Calculated properties

Compound, Symmetry, Case, Method, Remark, VBM depth below vacuum [eV], lab value
monoclinic TaInSr₂O₆, C2/m, "(111̄) slab, terminated by O over InTaO₂, from the bulk band edges", HSE06 hybrid DFT, -, 6.8, -
rhombohedral CrScSr₃O₆, R3̄c, "(101̄1) slab, terminated by half a layer of Cr over O, from the bulk band edges", r2SCAN+U, -, 3.9, -
beta-trisilicon tetranitride, P6₃/m, "(101̄0) slab, terminated by Si over N, from the bulk band edges", HSE06 hybrid DFT, -, 6.9, -
monoclinic calcium metavanadate (CaV₂O₆), C2/m, "(111) slab, terminated by O over O and O, from the bulk band edges", HSE06 hybrid DFT, -, 8.8, -
trigonal Ta₄Sr₅O₁₅, P3̄c1, "(0001) slab, terminated by Sr over 3 O, from the bulk band edges", HSE06 hybrid DFT, -, 6.2, -
orthorhombic germanium(IV) oxide (GeO₂), Pna2₁, "(010) slab, terminated by O over Ge, O and O, from the bulk band edges", r2SCAN meta-GGA, -, 9.8, -
monoclinic BaNiS₂O₈, C2/m, "(100) slab, terminated by O over O, from the bulk band edges", r2SCAN+U, -, 8.1, -
rhombohedral HfMgN₂, R3̄m, "(101̄7) slab, terminated by half a layer of Mg over N, from the bulk band edges", r2SCAN meta-GGA, -, 3.8, -
Ca6HfO8, Fm-3m, "(210) surface, ending in O over Ca4O2, from the bulk band edges", r2SCAN meta-GGA, -, 4.7, -
monoclinic AlCs₃P₂, P2₁/c, "(101̄) slab, terminated by Cs over Cs and 2 Cs, from the bulk band edges", r2SCAN+rVV10, -, 1.8, -
monoclinic Dy2O3, C2/m, "(100) surface, ending in O over Dy, from the bulk band edges", HSE06 hybrid DFT, 4f levels left out, 6.3, -
Al4TiO8, C2/m, "(20-1) surface, ending in O over Al, from the bulk band edges", r2SCAN meta-GGA, -, 9.2, -
tetragonal InCd₂AgS₄, I4̄2m, "(110) slab, terminated by Cd₂S₂ over AgInS₂, from the bulk band edges", HSE06 hybrid DFT, -, 6.5, -
MgCdTe2, Pm, "(101) surface, ending in CdTe (out of MgCdTe2) over MgCdTe2, from the bulk band edges", HSE06 hybrid DFT, -, 5.3, -
rhombohedral SrCoSe₂O₈, R3̄, "(101̄4) slab, terminated by O over O and O, from the bulk band edges", HSE06 hybrid DFT, -, 8.0, -
monoclinic chromium orthoniobate (CrNbO₄), C2/m, "(010) slab, terminated by CrNbO₄ over CrNbO₄, from the bulk band edges", r2SCAN+U, -, 6.0, -
rocksalt lead monotelluride, Fm3̄m, "(100) slab, terminated by PbTe over PbTe, from the bulk band edges", HSE06 hybrid DFT, -, 4.9, PbTe (Fm-3m): ionisation energy 5 eV (photoemission threshold)
monoclinic MoBiO₄F, C2/m, "(201̄) slab, terminated by O over Bi, from the bulk band edges", r2SCAN meta-GGA, -, 7.1, -
triclinic ZrBiO₄, P1̄, "(011̄) slab, terminated by O over O and O, from the bulk band edges", HSE06 hybrid DFT, -, 6.7, -
KNa2FeO3, Pnma, "(001) surface, ending in 2 Na over O, from the bulk band edges", r2SCAN+U, -, 2.0, -
Ba2Ag2NiO2Se2, I4/mmm, "(103) surface, ending in half a plane of OSe2 over BaAg, from the bulk band edges", r2SCAN meta-GGA, -, 4.7, -
orthorhombic BaZn₂B₂O₆, P2₁2₁2₁, "(011) slab, terminated by Zn over BO₄, from the bulk band edges", r2SCAN meta-GGA, -, 6.2, -
orthorhombic manganese orthoborate (Mn₃(BO₃)₂), Pnnm, "(011) slab, terminated by O over MnO, from the bulk band edges", HSE06 hybrid DFT, -, 5.8, -
orthorhombic VMgCuO₄, Cmcm, "(112) slab, terminated by 2 O over O, from the bulk band edges", r2SCAN meta-GGA, -, 5.0, -
tetragonal SnCrGaO₆, P4₂nm, "(110) slab, terminated by O over 2 O, from the bulk band edges", r2SCAN meta-GGA, -, 6.8, -
Ca2Ge3O8, C2/m, "(110) surface, ending in O over O and CaGe, from the bulk band edges", r2SCAN meta-GGA, -, 7.2, -
orthorhombic Hf₂Sr₃O₇, Ccce, "(001) slab, terminated by 2 O over Sr₃Hf₂O₃, from the bulk band edges", r2SCAN meta-GGA, -, 6.1, -
orthorhombic GaBi₃O₆, Cmc2₁, "(110) slab, terminated by O over Bi, O and Ga, from the bulk band edges", r2SCAN meta-GGA, -, 5.7, -
weberite-type NbPr₃O₇, -, "(001) slab, terminated by Pr₂O₃ over 2 O, from the bulk band edges", r2SCAN meta-GGA, 4f levels left out, 4.5, -
rhombohedral AlFe₄VSi₂, R3̄m, "(0001) slab, terminated by Al over Fe, from the bulk band edges", r2SCAN meta-GGA, -, 4.6, -
ferroelectric strontium bismuth niobium oxide, -, "(110) slab, terminated by O over O, Bi and NbO, from the bulk band edges", r2SCAN meta-GGA, -, 6.8, -
tetragonal zinc orthosilicate (Zn₂SiO₄), I4̄2m, "(101) slab, terminated by O over Zn, from the bulk band edges", r2SCAN meta-GGA, -, 7.5, -